Calculations on Sr$_{2}$Zr$_{2}$Sb$_{2}$OF$_{2}$(100) surface [I4/mmm, tetragonal] (6.5 Å thick film) with GGA-PBEsol yield a specific surface energy of 1.06 J/m².